Computed values

Na₅AsS₄Cl₂ (Amm2, #38) by r2SCAN+rVV10 → volume 24.1 Å³/atom
SnHfMnO₆ (P4₂nm, #102) by r2SCAN+U → Neel temperature 11 K, mean field temperature 16 K, Curie Weiss temperature 11 K, magnon bandwidth 4.6 meV, fastest magnon speed 0.52 km/s, slowest magnon speed 0.43 km/s
Co₈Mo (I4/mmm, #139) by r²SCAN → electrons per atom (filled shells, Mo 4d) 5.5, band centre from the Fermi level (filled shells, Mo 4d) -3.28 eV, electrons per atom (filled shells, Co 3d) 7.7, band centre from the Fermi level (filled shells, Co 3d) -2.88 eV
Cu₉Mg₂Yb (P6₃/mmc, #194) by r²SCAN → formation energy -0.16 eV/atom
Sr₄NF₅ (Immm, #71) by r²SCAN → volume 18.3 Å³/atom
RhSiTe₃ (R3̄, #148) by r2SCAN+rVV10 → energy above hull 31 meV/atom, cohesive energy 3.95 eV/atom, density 6.45 g/cm³, formation energy with spin-orbit coupling -0.307 eV/atom
GaRhFe₂ (F4̄3m, #216) by r²SCAN → electrons per atom (filled shells, Fe 3d) 6.7, band centre from the Fermi level (filled shells, Fe 3d) -2.62 eV, electrons per atom (filled shells, Rh 4d) 8.4, band centre from the Fermi level (filled shells, Rh 4d) -3.14 eV, electrons per atom (filled shells, Ga 4s) 1.2, band centre from the Fermi level (filled shells, Ga 4s) -7.67 eV
In₃Ni₂Sr₃ (C2/m, #12) by r²SCAN → nearest neighbours (Ni–Ni) 2.51 Å, nearest neighbours (Ni–In) 2.57 Å, nearest neighbours (Sr–Ni) 2.89 Å, nearest neighbours (Sr–In) 3.42 Å
Li5VCl8 (Cmmm) by r2SCAN+U shifted to the HSE06 gap → refractive index at 589 nm (along a) 1.79, refractive index at 589 nm (along b) 1.74, refractive index at 589 nm (along c) 1.81
GaPdRhZr (I4̄m2, #119) by r²SCAN → shear modulus 48.9 GPa, Young's modulus 134 GPa, Poisson ratio 0.38, density 9.69 g/cm³, hydrostatic bulk modulus 179 GPa, universal anisotropy index 4.9
hexagonal GaYO₃ (P6₃cm, #185) by r²SCAN → elastic constant (C11) 239 GPa, elastic constant (C12) 111 GPa, elastic constant (C13) 145 GPa, elastic constant (C33) 317 GPa, elastic constant (C44) 110 GPa
PaMgSrN₃ (P2₁/m, #11) by HSE → calculated least direct gap 3.17 eV, calculated band gap with spin-orbit coupling 2.87 eV, calculated least direct gap with spin-orbit coupling 2.93 eV
Ga₈RuZr₂ (P4/mmm, #123) by r²SCAN → width of hyperbolic range 0.00 eV, mean interband ε2 from 800 to 2500 nm 32
SnPdSr₂O₆ (P2₁/c, #14) by r²SCAN → elastic constant (C46) -3.8 GPa
CuZrSi₂ (I4/mmm, #139) by r²SCAN → electrons per atom (filled shells, Zr 4d) 3.3, band centre from the Fermi level (filled shells, Zr 4d) -2.74 eV, electrons per atom (filled shells, Cu 3d) 9.7, band centre from the Fermi level (filled shells, Cu 3d) -3.91 eV, electrons per atom (filled shells, Si 3p) 2.9, band centre from the Fermi level (filled shells, Si 3p) -3.49 eV
AgCa₂Ge₃ (Fmmm, #69) by r²SCAN → mean Bader charge (Ca) 1.42 e, mean Bader charge (Ag) -0.62 e, mean Bader charge (Ge) -0.74 e